DFT results

HBr adsorbed on the clean p(2×2) Si0.5Ge0.5(100) surface with buckled dimers, coverage 0.82 per nm², intact / r2SCAN+rVV10 (remark: one random arrangement of the alloy; at best metastable, as a reacted form is lower in r2SCAN+rVV10) / net Bader charge of the adsorbate -0.14 e / change in vacuum level on adsorption 0.21 eV
[Ti(C5H7O2)(OH)(H2O)3]²⁺ dissolved in water, octahedral, singlet, ligand bound by 2 carbonyl O; ligand, in any protonation state: acetylacetonate / B3LYP-D4/C-PCM with no outer waters / highest normal-mode frequency (harmonic) 3805 cm⁻¹